First-principles data

[GGA-PBEsol] Cd4O2SeS (space group I-4): volume = 21 Å³ per atom
[LDA] molybdenum digermanide (space group #180) (remark: doubtful: it includes the strain energy of another functional's geometry): formation energy = -0.2 eV per atom